Calculated properties

r²SCAN+rVV10 run on clean InP(110), reaction Zn(CH3)2(g) → ZnCH3* + CH3* (dissociative adsorption; ZnCH3 goes to the P atom and CH3 to the In atom) at two bonded surface atoms (bare In and bare P), 1.47 nm² cell finished: transition-state interatomic distance of the Zn–P bond made in the reaction = 2.28 Å, transition-state interatomic distance of the C–In bond made in the reaction = 2.24 Å, transition-state interatomic distance of the Zn–C bond broken in the reaction = 2.56 Å, lower limit of the transition-state imaginary frequency = 52 cm-1
transition-state theory on optB88-vdW//r²SCAN+rVV10 run on bare Cu(111), tricarbonyl(trimethylenemethane)ruthenium adsorbed on a full inhibitor layer of benzenethiol (bound by PhSH → C6H5S* + ½ H2; 5.4 per nm²), less one molecule per cell,, 1.48 nm² cell, gas at 10 Pa (remark: not checked against measurements; with estimated vibrations) finished: lg θeq for molecular adsorption at 250 °C, with no reactions considered = -9.2
B2GP-PLYP-D3(BJ)//ωB97X-D3(BJ) run on the gas-phase dissociative electron attachment e⁻ + SeO2F → SeO2 + F⁻ (remark: not checked against measurements) finished: thermochemical threshold Eth(0 K) = -1.76 eV
RPBE//r²SCAN+rVV10 run on (10-14) facet of NiCl2, reaction Ni(CF3COO)2* → Ni vacancy + Ni(CF3COO)2(g) at a top Ni atom (originally bonded to 5 Cl), 1.44 nm² cell (remark: not checked against measurements; another spin state is close in energy) finished: desorption energy of the volatile etch product = 0.67 eV
r²SCAN with HSE06 band edges run on wurtzite AlN [P63mc], Zr on Al's site, with the pure elements as reservoirs (remark: not checked against measurements) finished: formation energy for EF in the middle of the band gap = 0.91 eV, preferred defect charge q with the electron chemical potential at mid-gap = 1 e
r²SCAN+rVV10 run on hydroxylated m-HfO2(-111) with 2.3 terminal and 2.3 bridging OH groups per nm², reaction Mo(CO)6 → Mo(CO)5* + CO (neutral ligand's displacement), 1.31 nm² cell finished: ZPE contribution to the saddle-point energy relative to the separated reactants = -0.01 eV, zero-point vibrational contribution to the energy of reaction, from isolated reactants to isolated products = -0.05 eV
PBE0-D3(BJ)//ωB97X-D3(BJ) run on O⁻ production by DEA to gas-phase MoO2HCl with Mo(O)HCl as the neutral fragment (remark: not checked against measurements) finished: thermochemical threshold Eth(0 K) = 4.70 eV
one-shot HSE06 on r²SCAN+rVV10 orbitals and geometries run on free-standing (01-12)-cut membrane of corundum-structured Al2O3 (R-3c) comprising 8 cationic layers, indexed on a 4.8 × 4.8 × 13.0 Å cell, bare (remark: this method missed its lab check; the k-mesh can miss a band edge) finished: ionization energy from the bulk VBM averaged over both surfaces = 8.10 eV
PBE0-D3(BJ)//ωB97X-D3(BJ) run on an intermediate of the gas-phase abstraction RhCl3 + CH3 → RhCl2 + CH3Cl, doublet, with both the old and the new bonds (remark: not checked against measurements; a ground state's spin is unsure) finished: H_rel (298 K, separated reactants as zero) = -194.7 kJ mol⁻¹
scalar-relativistic r²SCAN run on isolated neutral O–W diatomic system, lowest electronic state found finished: highest occupied molecular orbital energy at a separation of 0.5 Å = -4.81 eV, highest occupied molecular orbital energy at a separation of 0.6 Å = -4.56 eV, highest occupied molecular orbital energy at a separation of 0.7 Å = -2.97 eV, highest occupied molecular orbital energy at a separation of 0.8 Å = -3.49 eV, highest occupied molecular orbital energy at a separation of 0.9 Å = -3.38 eV, highest occupied molecular orbital energy at a separation of 1 Å = -4.23 eV
r²SCAN on r²SCAN+rVV10 geometries run on bare Si(100) in the p(2×2) buckled-dimer reconstruction, surface Si atom (bonded to 3 Si, and to Si of the adsorbate; 0.3 Å below the adsorbate-free surface's top heavy atom) beside reacted SiH(NMe2)3 (split into C4H13N2Si (on Si) and C2H6N (on Si)), coverage 0.85 per nm² (remark: other products may be lower) finished: Si Bader charge (ground state) = 0.04 e, Si Bader charge (core-hole state, incl. hole charge) = -1.45 e
ωB97M-V//ωB97X-D3(BJ) run on gas-phase dissociative ionization e⁻ + AlH(NEtMe) → AlH + NEtMe⁺ (rearranged) + 2 e⁻ (remark: not checked against measurements) finished: thermochemical threshold Eth(0 K) = 7.45 eV
B2GP-PLYP-D3(BJ)//ωB97X-D3(BJ) run on the gas-phase ion-pair formation e⁻ + GaMe2(iPr) → GaMe2⁺ + iPr⁻ + e⁻ (remark: not checked against measurements) finished: thermochemical threshold Eth(0 K) = 9.03 eV
harmonic transition-state theory on RPBE//rev-vdW-DF2 run on SiBr3N(CH3)2(ads) → N(CH3)2(ads) + SiBr3(ads) on NbSi2(10-12) with Si termination (remark: the reactant is unbound in this method, so this means little) finished: lg(k_fwd/s⁻¹) at 200 °C = -1.0, lg(k_fwd/s⁻¹) at 300 °C = 1.5, lg(k_fwd/s⁻¹) at 400 °C = 3.2
B2GP-PLYP-D3(BJ)//ωB97X-D3(BJ) run on gaseous YO, name: yttrium monoxide (remark: not checked against measurements) finished: IP_vert = 6.12 eV, first adiabatic ionization energy = 6.13 eV, vertical electron affinity (VEA) = 1.19 eV, AEA = 1.25 eV, vertical detachment energy (VDE) of the anion = 1.25 eV
PBE0-D3(BJ)//ωB97X-D3(BJ) run on reaction NiBr2(g) + e⁻ → NiBr⁺(g) + Br⁻(g) + e⁻ (remark: not checked against measurements; a ground state's spin is unsure) finished: thermochemical threshold Eth(0 K) = 8.85 eV